DFT results

* monoclinic HfO2 (P2_1/c, No. 14), lanthanum–tungsten complex (La_Hf–W_Hf), charge +1, atom: W with 7 O at 1.86 to 2.24 Å, part of the defect: r2SCAN meta-GGA net Bader charge on W in the ground state 3.03 e
* W atom dissolved interstitially in amorphous GeSe, charge +2, mean over cells' lowest sites: r2SCAN meta-GGA (remark: a learned potential made the glass; charge or spin leaves the guest in some cells; an electronic state is unsure) Bader effective charge of W, positive for electron loss 0.98 e, total magnetization 0.0 μ_B